clean CoSi₂(111) surface with Si–Co–Si trilayer termination, surface Co atom (bonded to 6 Si, and to Cl of the adsorbate; 0.6 Å below the adsorbate-free surface's top heavy atom) beside reacted PCl3 (split into P (on Co and Si), 2 × Cl (on Si) and Cl (on Co and Si)), surface coverage 0.91 nm⁻² by PBEsol ΔSCF on r²SCAN+rVV10 geometries (remark: its lab check passed, but had no case like this; other products may be lower) → Co 2p3/2 CLS relative to the substrate component -0.37 eV
adsorbate-free Co (0001) facet, surface Co atom (bonded to H and 9 Co, and to C of the adsorbate; level with the adsorbate-free surface's top heavy atom; one of 2 alike) beside intact adsorbed (benzene)(1,3-cyclohexadiene)ruthenium, surface coverage 1.19 nm⁻² by PBEsol ΔSCF on r²SCAN+rVV10 geometries (remark: its lab check passed, but had no case like this; partly dissociated, with a bond stretched by over 18%; about the mean of a spin-split line) → Co 2p3/2 CLS relative to the substrate component -0.11 eV